Crystal, Space group, Case, Method, Remark, Result
germanium, "Fd3̄m, No. 227", "ordered substitutional alloy with Si occupying 1/8 of the Ge sites, Ge₇Si (P4̄3m), uncharged cell, pure shear stress on (111) along [112̄], other stresses zero", PBEsol, -, true shear stress τ at γ = 21% 4.92 GPa; true shear stress τ at γ = 24.5% 4.97 GPa; true shear stress τ at γ = 28% 4.96 GPa; true shear stress τ at γ = 31.5% 4.72 GPa
indium phosphide, "F4̄3m, No. 216", "shear plane (110), shear direction [11̄0], remaining stresses zero", PBEsol, -, true shear stress τ at γ = 21% 3.66 GPa; true shear stress τ at γ = 24.5% 4.04 GPa; true shear stress τ at γ = 28% 4.35 GPa; true shear stress τ at γ = 31.5% 4.55 GPa; true shear stress τ at γ = 35% 4.62 GPa; true shear stress τ at γ = 38.5% 4.59 GPa
Ga2O3, C2/m, "β-gallia-type structure, axes b < c < a, β = 104°, in shear on (001) along [010], other stresses relaxed", RPBE, -, true shear stress τ at γ = 1.4% 0.48 GPa; true shear stress τ at γ = 3.5% 1.15 GPa; true shear stress τ at γ = 5.2% 1.60 GPa; true shear stress τ at γ = 6.1% 1.72 GPa; true shear stress τ at γ = 7% 1.76 GPa; true shear stress τ at γ = 7.4% 1.72 GPa
aluminum nitride, "P6₃mc, No. 186", "ordered substitutional alloy with Sc occupying 1/4 of the Al sites, wurtzite phase, neutral P3m1 Al₃ScN₄ cell with complete (0001) layers of Sc, sheared on the (101̄0) plane in the [1̄21̄0] direction, remaining stresses relaxed to zero", r2SCAN, -, true shear stress τ at γ = 21% 13.9 GPa; true shear stress τ at γ = 22.8% 13.6 GPa; true shear stress τ at γ = 24.5% 13.0 GPa
rhodium, "Fm3̄m, No. 225", "shear plane (111), shear direction [11̄0], remaining stresses zero", PBEsol, -, true shear stress τ at γ = 15.3% 15.6 GPa; true shear stress τ at γ = 17.5% 15.3 GPa; true shear stress τ at γ = 21% 12.6 GPa
silicon, "Fd3̄m, No. 227", "ordered substitutional alloy with Sn occupying 1/32 of the Si sites, Si₃₁Sn (I4̄3m), uncharged cell, pure shear stress on (111) along [112̄], other stresses zero", PBEsol, -, true shear stress τ at γ = 21% 5.95 GPa; true shear stress τ at γ = 24.5% 6.23 GPa; true shear stress τ at γ = 28% 6.30 GPa; true shear stress τ at γ = 29.8% 6.22 GPa; true shear stress τ at γ = 31.5% 6.00 GPa
tantalum nitride, "P6̄m2, No. 187", "WC prototype, fully relaxed shear in the (0001)[21̄1̄0] slip system", RPBE, past the first instability in r2SCAN, true shear stress τ at γ = 17.5% 31.1 GPa; true shear stress τ at γ = 21% 33.7 GPa; true shear stress τ at γ = 24.5% 34.7 GPa; true shear stress τ at γ = 26.2% 34.2 GPa; true shear stress τ at γ = 28% 33.0 GPa
boron nitride, "F4̄3m, No. 216", "shear plane (111), shear direction [11̄0], remaining stresses zero", PBEsol, -, true shear stress τ at γ = 1.4% 4.80 GPa; true shear stress τ at γ = 3.5% 12.0 GPa; true shear stress τ at γ = 7% 23.6 GPa; true shear stress τ at γ = 10.5% 34.5 GPa; true shear stress τ at γ = 14% 44.6 GPa; true shear stress τ at γ = 17.5% 53.5 GPa
carbon, "Fd3̄m, No. 227", "shear plane (110), shear direction [11̄0], remaining stresses zero", r2SCAN, -, true shear stress τ at γ = 21% 97.9 GPa; true shear stress τ at γ = 24.5% 110.9 GPa; true shear stress τ at γ = 28% 121.3 GPa; true shear stress τ at γ = 31.5% 129.4 GPa; true shear stress τ at γ = 35% 135.5 GPa; true shear stress τ at γ = 38.5% 138.9 GPa
Si3N4, P63/m, "β-Si3N4-type structure, in shear on (11-20) along [0001], other stresses relaxed", r2SCAN, -, true shear stress τ at γ = 21% 20.4 GPa; true shear stress τ at γ = 24.5% 22.7 GPa; true shear stress τ at γ = 26.2% 23.6 GPa; true shear stress τ at γ = 28% 23.8 GPa
ceria, "Fm3̄m, No. 225", "fluorite, sheared on the (111) plane in the [112̄] direction, all other stresses relaxed to zero", RPBE, -, true shear stress τ at γ = 1.4% 0.97 GPa; true shear stress τ at γ = 3.5% 2.40 GPa; true shear stress τ at γ = 7% 4.57 GPa; true shear stress τ at γ = 10.5% 6.46 GPa; true shear stress τ at γ = 14% 8.03 GPa; true shear stress τ at γ = 17.5% 9.26 GPa
gallium nitride, "P6₃mc, No. 186", "ordered substitutional alloy with Sc occupying 1/2 of the Ga sites, wurtzite phase, neutral P3m1 GaScN₂ cell with complete (0001) layers of Sc, sheared on the (101̄0) plane in the [1̄21̄0] direction, remaining stresses relaxed to zero", RPBE, -, true shear stress τ at γ = 21% 8.16 GPa; true shear stress τ at γ = 22.8% 8.04 GPa; true shear stress τ at γ = 24.5% 7.74 GPa
zirconium diboride, "P6/mmm, No. 191", "AlB₂ prototype, fully relaxed shear in the (0001)[11̄00] slip system", RPBE, -, true shear stress τ at γ = 1.4% 3.38 GPa; true shear stress τ at γ = 3.5% 8.38 GPa; true shear stress τ at γ = 7% 16.3 GPa; true shear stress τ at γ = 10.5% 23.4 GPa; true shear stress τ at γ = 14% 29.4 GPa; true shear stress τ at γ = 17.5% 34.1 GPa
lithium tantalate, "R3c, No. 161", "LiNbO₃ prototype, fully relaxed shear in the (0001)[11̄00] slip system", PBEsol, -, true shear stress τ at γ = 1.4% 1.27 GPa; true shear stress τ at γ = 3.5% 3.04 GPa; true shear stress τ at γ = 7% 5.59 GPa; true shear stress τ at γ = 10.5% 7.49 GPa; true shear stress τ at γ = 12.2% 8.00 GPa; true shear stress τ at γ = 14% 8.20 GPa
GaAs, F-43m, "ordered alloy with Sb on 1 of 4 As sites, neutral Ga4As3Sb cell of symmetry P-43m, in shear on (111) along [11-2], other stresses relaxed", RPBE, -, true shear stress τ at γ = 21% 4.11 GPa; true shear stress τ at γ = 24.5% 4.40 GPa; true shear stress τ at γ = 28% 4.55 GPa; true shear stress τ at γ = 31.5% 4.49 GPa; true shear stress τ at γ = 35% 4.36 GPa
nickel monosilicide, "Pnma, No. 62", "MnP-type cell with c > a > b, [001] shear loading on (010), otherwise stress-free", r2SCAN, "not well converged with the k-mesh, so an early peak may not be real", true shear stress τ at γ = 1.4% 1.68 GPa; true shear stress τ at γ = 3.5% 4.17 GPa; true shear stress τ at γ = 7% 7.96 GPa; true shear stress τ at γ = 8.8% 9.17 GPa; true shear stress τ at γ = 10.5% 9.79 GPa; true shear stress τ at γ = 11.2% 9.80 GPa
iridium, "Fm3̄m, No. 225", "shear plane (001), shear direction [110], remaining stresses zero", PBEsol, past the first instability in r2SCAN, true shear stress τ at γ = 10.5% 26.3 GPa; true shear stress τ at γ = 14% 31.7 GPa; true shear stress τ at γ = 17.5% 33.8 GPa; true shear stress τ at γ = 21% 32.8 GPa
Ta, Im-3m, "in shear on (110) along [001], other stresses relaxed", RPBE, -, true shear stress τ at γ = 1.4% 1.00 GPa; true shear stress τ at γ = 3.5% 2.50 GPa; true shear stress τ at γ = 7% 4.60 GPa; true shear stress τ at γ = 10.5% 6.08 GPa; true shear stress τ at γ = 14% 8.02 GPa
alumina, "R3̄c, No. 167", "corundum prototype, shear system (011̄2)[011̄1̄], all other strains free to relax", PBEsol, -, true shear stress τ at γ = 21% 31.7 GPa; true shear stress τ at γ = 24.5% 35.0 GPa; true shear stress τ at γ = 25.8% 35.6 GPa; true shear stress τ at γ = 28% 34.6 GPa
SiC, F-43m, "in shear on (111) along [-1-12], other stresses relaxed", RPBE, -, true shear stress τ at γ = 1.4% 2.15 GPa; true shear stress τ at γ = 3.5% 5.55 GPa; true shear stress τ at γ = 7% 11.6 GPa; true shear stress τ at γ = 10.5% 18.1 GPa; true shear stress τ at γ = 14% 24.8 GPa; true shear stress τ at γ = 17.5% 31.5 GPa
Mo, Im-3m, "in shear on (112) along [11-1], other stresses relaxed", PBEsol, -, true shear stress τ at γ = 21% 18.4 GPa; true shear stress τ at γ = 24.5% 19.8 GPa
titanium nitride, "Fm3̄m, No. 225", "relaxed (110)[11̄0] shear, constant hydrostatic P = 8 GPa, stress and strain measured from the pressurized state", RPBE, -, true shear stress τ at γ = 1.4% 3.48 GPa; true shear stress τ at γ = 3.5% 8.46 GPa; true shear stress τ at γ = 7% 16.2 GPa; true shear stress τ at γ = 10.5% 23.1 GPa
strontium titanate, "Pm3̄m, No. 221", "cubic perovskite, (110)[11̄0] shear, remaining stress components relaxed", RPBE, "in r2SCAN the structure is unstable, or nearly so, even before it's strained", true shear stress τ at γ = 21% 15.5 GPa; true shear stress τ at γ = 24.5% 16.7 GPa; true shear stress τ at γ = 28% 17.3 GPa; true shear stress τ at γ = 31.5% 17.6 GPa; true shear stress τ at γ = 35% 17.4 GPa; true shear stress τ at γ = 38.5% 17.1 GPa
Cu, Fm-3m, "in shear on (111) along [11-2], other stresses relaxed", r2SCAN, -, true shear stress τ at γ = 15.8% 2.29 GPa; true shear stress τ at γ = 17.5% 2.18 GPa